First-principles data

Task: estimate the DD-PBE0 on HSE06 geometries result for a substitutional vanadium impurity in silicon (Si) (charge 0, spin 1/2, about D2d symmetry, nucleus: V with 4 Si at 2.45 to 2.46 Å, part of the defect and with the most spin) (remark: the ground state is unsure; sensitive to the k-mesh).
Answer: N↑ − N↓ in the atom's Voronoi cell 1.296 electrons